{"compound": "amorphous gallium-zinc oxide (1:2 Ga:Zn)", "system": "O atom (of a hydroxyl; neighbours Ga at 1.88 Å (which has 4 O), Zn at 1.98 Å (4 O), Zn at 2.24 Å (5 O); H at 1.003 Å; 1.0 Å from the defect) at interstitial H (charge +1; as a hydroxyl; nearest metals Ga at 2.4 Å, Zn at 2.5 Å, Zn at 2.5 Å, Zn at 2.6 Å and Zn at 2.8 Å)", "method": "r2SCAN with a full core hole", "remark": "such values missed their lab check; a learned potential made the glass; includes a lasting rearrangement of the glass", "shift of the onset of the O K-edge absorption (relative to the same atom without the defect) [eV]": 1.94, "shift of the centroid of the O K-edge absorption (relative to the same atom without the defect) [eV]": 0.97}
{"compound": "amorphous In-Zn oxide (In:Zn = 1:1)", "system": "In atom (with a share of the trapped electrons; neighbours O at 2.15, 2.28, 2.28 and 2.30 Å; nearest metal In at 2.96 Å; 5.11 Å from the defect) at interstitial H (charge -1; as a hydroxyl; nearest metals Zn at 2.6 Å, Zn at 2.6 Å, In at 2.7 Å, In at 2.7 Å and Zn at 3.0 Å)", "method": "LAK on r2SCAN geometries", "remark": "such values missed their lab check, which had only other elements; a learned potential made the glass; it may ionize in a larger cell; metals trap two of the electrons, and in HSE06 such forms are almost never as stable as charge +1; includes a lasting rearrangement of the glass; the sign means little, as η is near 1", "quadrupole coupling C_Q of ¹¹⁵In [MHz]": -195, "field-gradient asymmetry η": 0.98}
{"compound": "the reaction dmap* → CH3CHCH2N(CH3)CH3* + O* on Al-terminated Ni2Al3(10-11)", "system": "dmap: 1-dimethylamino-2-propoxide", "method": "rev-vdW-DF2", "remark": "this method missed its lab check", "activation barrier from the adsorbed reactant [eV]": 1.25}
{"compound": "reaction Rh(CH2CHCCH2)(Cp)* → Rh(Cp)* + CH2CHCCH2* on Rh(211)", "method": "harmonic transition-state theory on rev-vdW-DF2", "remark": "this method missed its lab check on barriers; an adsorbate's ring lies on the surface, and has nearly left its metal", "log10 of the backward rate constant in s⁻¹ (300 °C, per site at unit coverages)": 10.9}
{"compound": "MoP", "space_group": "P-6m2", "system": "free-standing 3.02 nm thick (0001) film, 19 atomic layers, both faces Mo-terminated, with 5.5 N atoms/nm² adsorbed in an ordered layer on the top face, 300 K, current along [11-20]", "method": "r2SCAN", "remark": "not checked against measurements", "ballistic conductance per width (Fermi level shifted by -0.2 eV) [G₀/nm]": 18.6, "ballistic conductance per width (Fermi level shifted by -0.1 eV) [G₀/nm]": 20.0, "ballistic conductance per width (Fermi level shifted by +0.1 eV) [G₀/nm]": 18.2, "ballistic conductance per width (Fermi level shifted by +0.2 eV) [G₀/nm]": 17.3}
{"compound": "OH-covered wurtzite ZnO(0001) with 5.6 bridging OH groups per nm²", "system": "reaction O-H* + GaEt3 → O-GaEt2* + C2H6 (first ligand exchange), 1.08 nm² supercell", "method": "RPBE//r2SCAN+rVV10", "remark": "r2SCAN+rVV10 missed its lab check on barriers; the polar slab has an unscreened field", "transition-state energy (relative to the separated reactants) [eV]": 0.54, "reverse barrier (largest rise from a minimum to a saddle) [eV]": 1.50}
{"compound": "bare 4H-SiC(11-20)", "system": "etch step SF6(g) → 4 F (each on 1 Si) + SF2 (on 1 C) (SF6 breaking its S-F bond), 1.07 nm² cell", "method": "HSE06-D3(BJ)//r2SCAN+rVV10", "remark": "not checked against measurements; its electronic state is in doubt", "reaction energy (from the separated reactants to the product) [eV]": -9.87}
{"compound": "gaseous CaF", "system": "name: calcium monofluoride", "method": "binary-encounter-Bethe (BEB) theory on G0W0 levels//ωB97X-D3(BJ)", "remark": "not checked against measurements", "total electron-impact ionization cross section at 8 eV [Å²]": 1.08, "total electron-impact ionization cross section at 10 eV [Å²]": 1.96, "total electron-impact ionization cross section at 12 eV [Å²]": 2.55, "total electron-impact ionization cross section at 15 eV [Å²]": 3.37, "total electron-impact ionization cross section at 20 eV [Å²]": 4.34, "total electron-impact ionization cross section at 30 eV [Å²]": 5.18}